Simulation summary

- reaction AlH2(dmap)* → AlH(dmap)* + H* on Al-terminated NiAl(100), dmap: 1-dimethylamino-2-propoxide: optB88-vdW//rev-vdW-DF2 (remark: this method puts whole depositions too far uphill) reaction energy (each species adsorbed separately) 0.14 eV
- *RuCl4 + *H → *RuCl3 + *HCl on the mixed Al/Ru-terminated RuAl(110) surface: optB88-vdW//rev-vdW-DF2 (remark: this method puts whole depositions too far uphill) reaction energy (each species adsorbed separately) 1.99 eV